Computed values

formula  space group  method  enthalpy of formation [eV atom⁻¹]
SrNa2SiSSe3  Cm  HSE06  -1.31